First-principles data

## CaAgSi (Imm2)
DFT (r2SCAN) results
mean interband ε2 from 800 to 2500 nm: 9.3

## Ba2Pd6SbP (R-3m)
DFT (r2SCAN) results
mean interband ε2 from 800 to 2500 nm: 20

## Sc2B3C (Pmm2)
DFT (r2SCAN) results
mean interband ε2 from 800 to 2500 nm: 8.8

## BaAg8As4 (I4/m)
DFT (r2SCAN) results
mean interband ε2 from 800 to 2500 nm: 15